PbCdTe₂ (R3̄m, No. 166), +1% biaxial strain in the (11-20) plane, other dimensions held by PET-OMAD-S (machine-learned potential) => strain energy Es 1.900 meV atom⁻¹, mean in-plane stress σ∥ (positive = tensile) 0.982 GPa
HgZnS₂ (P6₃mc, No. 186), +2.25% uniaxial strain along [1-100] by Stillinger-Weber (force field) => strain energy Es 3.027 meV atom⁻¹, longitudinal stress in uniaxial tension (+) or compression (−) 1.951 GPa
MnP-type NiSi (Pnma, No. 62), -2.4% biaxial strain in the (010) plane, other dimensions held by LDA (remark: doubtful) => strain energy Es 18.00 meV atom⁻¹
IrCo₅ (Amm2, No. 38), +2% biaxial strain in the (100) plane by SevenNet-l3i5 (machine-learned potential) => strain energy Es 10.54 meV atom⁻¹, mean in-plane stress σ∥ (positive = tensile) 6.791 GPa
WNbCSi (R3m, No. 160), +3.6% biaxial strain in the (0001) plane by MACE-MPA-0 (machine-learned potential) => strain energy Es 20.88 meV atom⁻¹, mean in-plane stress σ∥ (positive = tensile) 6.497 GPa
HfTiS2Se2, sheet, +1.6% uniaxial strain along a shortest lattice vector by r²SCAN => strain energy Es 2.072 meV atom⁻¹, uniaxial stress as force per unit width (positive for tension) 1.185 N/m
Ni2CuAl3 (Pm), +1.5% biaxial strain in the (100) plane, other dimensions held by EAM (force field) (remark: doubtful: it relaxed to a cell whose proportions differ from the given one's by over 8%) => strain energy Es 3.910 meV atom⁻¹, mean in-plane stress σ∥ (positive = tensile) 2.969 GPa
GeSi₁₅ (Amm2, No. 38), -2.4% biaxial strain in the (010) plane, other dimensions held by GGA-PBEsol (remark: doubtful) => strain energy Es 17.46 meV atom⁻¹
Ge₁₃Si (R3m, No. 160), +1.5% biaxial strain in the (10-10) plane by r²SCAN => strain energy Es 5.145 meV atom⁻¹, mean in-plane stress σ∥ (positive = tensile) 2.401 GPa
Sr₂ZrTiO₆ (I4/m, No. 87), -1.5% biaxial strain in the (110) plane by rigid-ion Morse (force field) => strain energy Es 6.084 meV atom⁻¹, mean in-plane stress σ∥ (positive = tensile) -5.111 GPa
NaSn₂As₂ (R3̄m, No. 166), -1.2% uniaxial strain along [1-100] by PET-OMAD-S (machine-learned potential) => strain energy Es 0.680 meV atom⁻¹, longitudinal stress in uniaxial tension (+) or compression (−) -0.743 GPa
YSiGeNbS8 (I-4m2), -3% biaxial strain in the (001) plane by GGA-PBE => strain energy Es 16.71 meV atom⁻¹, mean in-plane stress σ∥ (positive = tensile) -4.292 GPa